formula & space group & case & method & result \\
\hline
Be2BPS6 & C2 & - & HSEsol & magnetic moment 0.00 μB/atom \\
KFeO$_{2}$ (potassium ferrite) & P3$_{1}$21 & - & HSE06 & calculated direct gap E$_{g}$^dir 4.48 eV; crystal density 3.30 g/cc \\
SrLaNiRuO$_{6}$ & R3 & - & r²SCAN+U & V/N 12.1 Å^3/atom \\
CoMn2F6 & P-31m & transition: Curie & PBE force theorem & θ$_{CW}$ (magnetic force theorem) -343 K; width of the magnon spectrum from force-theorem calculations 108 meV; magnon stiffness calculated with the force theorem 181 meV Å² \\
Ba$_{2}$Sr(PO$_{4}$)$_{2}$ & R-3m & - & r²SCAN+rVV10 & crystal density 5.05 g/cc; E$_{hull}$ (compound itself excluded from the hull) 10 meV/atom; cohesive energy 6.00 eV/atom \\
K2CrS2 & Ibam & - & PBE & maximum local magnetic moment 2.80 μ_B; magnetization 0.00 T; energy of the lowest non-ferromagnetic order relative to the ferromagnetic state -161 meV per magnetic atom \\
FeGa$_{2}$Ge & P4$_{2}$/mnm & - & r2SCAN & crystal density 7.04 g/cc; E$_{hull}$ (compound itself excluded from the hull) 117 meV/atom; cohesive energy 3.52 eV/atom; total density of states (TDOS) at E$_{F}$ 0.26 per eV per atom \\
β-IrSn$_{4}$ & - & - & r2SCAN & magnetic moment 0.00 μB/atom \\
Y$_{2}$Al & Pnma & spin-restricted & r2SCAN & V/N 26.7 Å^3/atom \\
Hf$_{3}$Zr$_{2}$NiSn$_{3}$ & P6$_{3}$/mcm & - & r2SCAN & magnetic moment 0.00 μB/atom \\
LuPd$_{2}$Bi & Fm-3m & - & r2SCAN & enthalpy of formation -0.73 eV/atom \\
Ca$_{2}$Fe$_{2}$O$_{5}$ (dicalcium ferrite) & Ima2 & - & r2SCAN & magnetic moment 0.00 μB/atom \\